| Crystal | System | Functional | Remark | Mean ΔE_rxn per molecule [eV] | Reaction energy of re-inserting the least stable molecule into the layer [eV] |
|---|---|---|---|---|---|
| clean TiN(100) | full inhibitor layer of hexafluoroacetylacetone (enol) (bound by Hhfac → C5HO2F6* + ½ H2), 1.78 nm² supercell, coverage of 2.8 molecules/nm² | RPBE//r²SCAN+rVV10 | r2SCAN+rVV10 missed its lab check on layers' densities and losses; its electronic state is in doubt; the full layer is bonded otherwise than a lone molecule | -0.56 | 1.14 |
| Mo (110), bare | full inhibitor layer of 1-hexyne (bound by BuCCH → C6H9* + ½ H2), 1.54 nm² supercell, coverage of 5.9 molecules/nm² | rev-vdW-DF2//r²SCAN+rVV10 | r2SCAN+rVV10 missed its lab check on layers' densities and losses | -3.07 | -1.98 |
| bare W(110) | full inhibitor layer of butylphosphonic acid (bound by BuPO3H2 → PC4H10O3* + ½ H2), 1.48 nm² cell, 5.4 molecules per nm² | optB88-vdW//r²SCAN+rVV10 | r2SCAN+rVV10 missed its lab check on layers' densities and losses; its electronic state is in doubt | -2.92 | -2.59 |
| amorphous SiO₂ surface with an OH density of 4.1 nm⁻² | full inhibitor layer of ethanol (bound by EtOH + OH* → C2H5O* + H2O), 1.45 nm² supercell, coverage of 3.4 molecules/nm² | optB88-vdW//r²SCAN+rVV10 | r2SCAN+rVV10 missed its lab check on layers' densities and losses; one patch of a glass that a learned potential made; the slab has a lower form; this layer may not form | -0.20 | -0.08 |